{"compound": "gas-phase ligand exchange MoHCp(CO)3 + SiH3N(CH3)2 → Mo(N(CH3)2)Cp(CO)3 + SiH4", "method": "transition-state theory with Eckart tunneling on r2SCAN-D4//ωB97X-D3(BJ)", "remark": "not checked against measurements; part of the path wasn't followed, so the barrier may be higher", "log₁₀[k∞(100 °C)/(cm³ molec⁻¹ s⁻¹)]": -48.4, "log₁₀[k∞(200 °C)/(cm³ molec⁻¹ s⁻¹)]": -41.7, "log₁₀[k∞(300 °C)/(cm³ molec⁻¹ s⁻¹)]": -37.2, "log₁₀[k∞(400 °C)/(cm³ molec⁻¹ s⁻¹)]": -34.1}
{"compound": "the gas-phase protolysis Nb((CH3)3CN)(N(CH3)2)3 + H2O2 → Nb((CH3)3CN)(N(CH3)2)2(OOH) + HN(CH3)2", "method": "transition-state theory with Eckart tunneling on r2SCAN-D4//ωB97X-D3(BJ)", "remark": "the same calculation in ωB97M-V missed its lab check on rates; part of the path wasn't followed, so the barrier may be higher; overstated, as the saddle lies below the reactants", "log₁₀[k∞(100 °C)/(cm³ molec⁻¹ s⁻¹)]": -9.6, "log₁₀[k∞(200 °C)/(cm³ molec⁻¹ s⁻¹)]": -10.5, "log₁₀[k∞(300 °C)/(cm³ molec⁻¹ s⁻¹)]": -11.2, "log₁₀[k∞(400 °C)/(cm³ molec⁻¹ s⁻¹)]": -11.7}
{"compound": "gas-phase formation of GeH3NHN(CH3)2 and H2 from GeH4 and (CH3)2NNH2 by protonolysis", "method": "transition-state theory with Eckart tunneling on PBE0-D3(BJ)//ωB97X-D3(BJ)", "remark": "the same calculation in ωB97M-V missed its lab check on rates", "log₁₀[k∞(100 °C)/(cm³ molec⁻¹ s⁻¹)]": -39.6, "log₁₀[k∞(200 °C)/(cm³ molec⁻¹ s⁻¹)]": -34.2, "log₁₀[k∞(300 °C)/(cm³ molec⁻¹ s⁻¹)]": -30.5, "log₁₀[k∞(400 °C)/(cm³ molec⁻¹ s⁻¹)]": -27.9}
{"compound": "oxo-transfer reaction PtCl2(CO)2 + N2O → PtOCl2(CO)2 + N2 in the gas phase", "method": "transition-state theory with Eckart tunneling on CCSD(T)//ωB97X-D3(BJ)", "remark": "the same calculation in ωB97M-V missed its lab check on rates; a lower saddle may exist; needs a change of spin, so may be far slower; a path in another spin may be far faster; strong spin-orbit coupling is left out; a far lower saddle may exist; its basis overbinds saddles with such heavy atoms, so the barrier is probably too low", "log10 of the high-pressure rate constant k∞ (cm³ molecule⁻¹ s⁻¹) on the triplet potential energy surface at T = 100 °C": -58.2, "log10 of the high-pressure rate constant k∞ (cm³ molecule⁻¹ s⁻¹) on the triplet potential energy surface at T = 200 °C": -48.5, "log10 of the high-pressure rate constant k∞ (cm³ molecule⁻¹ s⁻¹) on the triplet potential energy surface at T = 300 °C": -42.2, "log10 of the high-pressure rate constant k∞ (cm³ molecule⁻¹ s⁻¹) on the triplet potential energy surface at T = 400 °C": -37.7}
{"compound": "gas-phase formation of ReClF5 and HF from ReF6 and HCl by protonolysis", "method": "transition-state theory with Eckart tunneling on PW6B95-D3(BJ)//ωB97X-D3(BJ)", "remark": "the same calculation in ωB97M-V missed its lab check on rates; strong spin-orbit coupling is left out", "log₁₀[k∞(100 °C)/(cm³ molec⁻¹ s⁻¹)]": -26.7, "log₁₀[k∞(200 °C)/(cm³ molec⁻¹ s⁻¹)]": -23.8, "log₁₀[k∞(300 °C)/(cm³ molec⁻¹ s⁻¹)]": -22.0, "log₁₀[k∞(400 °C)/(cm³ molec⁻¹ s⁻¹)]": -20.6}
{"compound": "the gas-phase ligand exchange ZrF4 + SiH(CH3)3 → ZrHF3 + SiF(CH3)3", "method": "transition-state theory with Eckart tunneling on PBE0-D3(BJ)//ωB97X-D3(BJ)", "remark": "not checked against measurements", "log₁₀[k∞(100 °C)/(cm³ molec⁻¹ s⁻¹)]": -25.8, "log₁₀[k∞(200 °C)/(cm³ molec⁻¹ s⁻¹)]": -23.4, "log₁₀[k∞(300 °C)/(cm³ molec⁻¹ s⁻¹)]": -21.8, "log₁₀[k∞(400 °C)/(cm³ molec⁻¹ s⁻¹)]": -20.7}
{"compound": "the gas-phase protolysis Mo(CH2CHCH2)Cp(CO)2 + (CH3)2NNH2 → Mo(CH3N(CH3)NH)Cp(CO)2 + CH3CHCH2", "method": "transition-state theory with Eckart tunneling on PW6B95-D3(BJ)//ωB97X-D3(BJ)", "remark": "the same calculation in ωB97M-V missed its lab check on rates", "log₁₀[k∞(100 °C)/(cm³ molec⁻¹ s⁻¹)]": -31.8, "log₁₀[k∞(200 °C)/(cm³ molec⁻¹ s⁻¹)]": -28.5, "log₁₀[k∞(300 °C)/(cm³ molec⁻¹ s⁻¹)]": -26.2, "log₁₀[k∞(400 °C)/(cm³ molec⁻¹ s⁻¹)]": -24.6}
{"compound": "gas-phase reaction C6H5NH2 + SiCl(OSiH3)3 → HCl + Si(OSiH3)3(NHC6H5)", "system": "second reactant: a molecular model of a chloride; surface modeled: silica", "method": "transition-state theory with Eckart tunneling on PW6B95-D3(BJ)//ωB97X-D3(BJ)", "remark": "not checked against measurements", "log₁₀[k∞(100 °C)/(cm³ molec⁻¹ s⁻¹)]": -23.4, "log₁₀[k∞(200 °C)/(cm³ molec⁻¹ s⁻¹)]": -22.1, "log₁₀[k∞(300 °C)/(cm³ molec⁻¹ s⁻¹)]": -21.2, "log₁₀[k∞(400 °C)/(cm³ molec⁻¹ s⁻¹)]": -20.5}
{"compound": "gas-phase formation of SiClI3 and HCl from SiCl2I2 and HI by protonolysis", "method": "transition-state theory with Eckart tunneling on r2SCAN-D4//ωB97X-D3(BJ)", "remark": "the same calculation in ωB97M-V missed its lab check on rates", "log₁₀[k∞(100 °C)/(cm³ molec⁻¹ s⁻¹)]": -36.0, "log₁₀[k∞(200 °C)/(cm³ molec⁻¹ s⁻¹)]": -31.3, "log₁₀[k∞(300 °C)/(cm³ molec⁻¹ s⁻¹)]": -28.2, "log₁₀[k∞(400 °C)/(cm³ molec⁻¹ s⁻¹)]": -26.0}
{"compound": "gas-phase abstraction Co(Me-amd)2 + CH3 → Co(CH3NC(CH2)NCH3)(Me-amd) + CH4", "system": "Me-amd: N,N'-dimethylacetamidinate", "method": "transition-state theory with Eckart tunneling on r2SCAN-D4//ωB97X-D3(BJ)", "remark": "not checked against measurements", "log₁₀[k∞(100 °C)/(cm³ molec⁻¹ s⁻¹)]": -16.2, "log₁₀[k∞(200 °C)/(cm³ molec⁻¹ s⁻¹)]": -15.6, "log₁₀[k∞(300 °C)/(cm³ molec⁻¹ s⁻¹)]": -15.1, "log₁₀[k∞(400 °C)/(cm³ molec⁻¹ s⁻¹)]": -14.8}
{"compound": "abstraction reaction ZrCl4 + GeH3 → ZrCl3 + GeH3Cl in the gas phase", "method": "transition-state theory with Eckart tunneling on PBE0-D3(BJ)//ωB97X-D3(BJ)", "remark": "not checked against measurements", "log₁₀[k∞(100 °C)/(cm³ molec⁻¹ s⁻¹)]": -19.1, "log₁₀[k∞(200 °C)/(cm³ molec⁻¹ s⁻¹)]": -17.8, "log₁₀[k∞(300 °C)/(cm³ molec⁻¹ s⁻¹)]": -16.9, "log₁₀[k∞(400 °C)/(cm³ molec⁻¹ s⁻¹)]": -16.3}
{"compound": "Rh(hfac)(CO)2 + AlH(CH3)2 → RhH(CO)2 + Al(hfac)(CH3)2 (gas phase)", "system": "hfac: hexafluoroacetylacetonate", "method": "transition-state theory with Eckart tunneling on PW6B95-D3(BJ)//ωB97X-D3(BJ)", "remark": "not checked against measurements; overstated, as the saddle lies below the reactants", "log₁₀[k∞(100 °C)/(cm³ molec⁻¹ s⁻¹)]": -11.8, "log₁₀[k∞(200 °C)/(cm³ molec⁻¹ s⁻¹)]": -12.5, "log₁₀[k∞(300 °C)/(cm³ molec⁻¹ s⁻¹)]": -13.0, "log₁₀[k∞(400 °C)/(cm³ molec⁻¹ s⁻¹)]": -13.3}
{"compound": "gas-phase protolysis Sc(acac)3 + HCl → Sc(acac)2Cl + Hacac", "system": "Hacac: acetylacetone (enol), acac: acetylacetonate", "method": "transition-state theory with Eckart tunneling on r2SCAN-D4//ωB97X-D3(BJ)", "remark": "the same calculation in ωB97M-V missed its lab check on rates", "log₁₀[k∞(100 °C)/(cm³ molec⁻¹ s⁻¹)]": -13.7, "log₁₀[k∞(200 °C)/(cm³ molec⁻¹ s⁻¹)]": -13.8, "log₁₀[k∞(300 °C)/(cm³ molec⁻¹ s⁻¹)]": -13.8, "log₁₀[k∞(400 °C)/(cm³ molec⁻¹ s⁻¹)]": -13.9}
{"compound": "vapor-phase abstraction reaction of Nb(CH3)3Cl2 with hydrogen atoms producing Nb(CH2)(CH3)2Cl2 and H2", "method": "transition-state theory with Eckart tunneling on PBE0-D3(BJ)//ωB97X-D3(BJ)", "remark": "not checked against measurements", "log₁₀[k∞(100 °C)/(cm³ molec⁻¹ s⁻¹)]": -11.9, "log₁₀[k∞(200 °C)/(cm³ molec⁻¹ s⁻¹)]": -11.6, "log₁₀[k∞(300 °C)/(cm³ molec⁻¹ s⁻¹)]": -11.3, "log₁₀[k∞(400 °C)/(cm³ molec⁻¹ s⁻¹)]": -11.1}
{"compound": "insertion VOCl3(g) + SiF2(g) → VO(SiClF2)Cl2(g)", "method": "transition-state theory with Eckart tunneling on PBE0-D3(BJ)//ωB97X-D3(BJ)", "remark": "the same calculation in ωB97M-V missed its lab check on rates; may be far slower at low pressure", "log₁₀[k∞(100 °C)/(cm³ molec⁻¹ s⁻¹)]": -14.5, "log₁₀[k∞(200 °C)/(cm³ molec⁻¹ s⁻¹)]": -14.4, "log₁₀[k∞(300 °C)/(cm³ molec⁻¹ s⁻¹)]": -14.4, "log₁₀[k∞(400 °C)/(cm³ molec⁻¹ s⁻¹)]": -14.3}
{"compound": "V(N(CH3)2)4(g) + H(g) → V(CH3NCH2)(N(CH3)2)3(g) + H2(g)", "method": "transition-state theory with Eckart tunneling on PBE0-D3(BJ)//ωB97X-D3(BJ)", "remark": "not checked against measurements", "log₁₀[k∞(100 °C)/(cm³ molec⁻¹ s⁻¹)]": -9.8, "log₁₀[k∞(200 °C)/(cm³ molec⁻¹ s⁻¹)]": -9.8, "log₁₀[k∞(300 °C)/(cm³ molec⁻¹ s⁻¹)]": -9.8, "log₁₀[k∞(400 °C)/(cm³ molec⁻¹ s⁻¹)]": -9.8}